r2SCAN with HSE06 band edges predicts that a Si vacancy in 2H-silicon carbide has a transition level above valence band (+2/+1) of 1.32 eV, a transition level below conduction band (+2/+1) of 1.84 eV, a transition level above valence band (+1/-1) of 1.73 eV, a transition level below conduction band (+1/-1) of 1.43 eV, a transition level above valence band (-1/-2) of 2.45 eV and a transition level below conduction band (-1/-2) of 0.71 eV.
r2SCAN+rVV10 with HSE06 band edges predicts that the As self-interstitial in calcium magnesium arsenide (Ca<sub>2</sub>MgAs<sub>2</sub>) (No. 36) (remark: further charges may be stable) has a transition level above valence band (+2/+1) of 0.01 eV, a transition level below conduction band (+2/+1) of 1.88 eV, a transition level above valence band (+1/-1) of 0.75 eV and a transition level below conduction band (+1/-1) of 1.15 eV.